Calculated properties

rev-vdW-DF2 run on Al(acac)(CH3) on the Mo(321) surface, acac: acetylacetonate finished: d_min(Al–Mo), adsorbate Al to surface Mo = 2.71 angstrom, d_min(C–Mo), adsorbate C to surface Mo = 2.31 angstrom, d_min(O–Mo), adsorbate O to surface Mo = 2.14 angstrom, Al–C bond distance in the adsorbate = 2.01 angstrom, length of the longest C-C bond within the adsorbed species = 1.52 angstrom, r_max(Al–O), adsorbate-internal bonds = 1.88 angstrom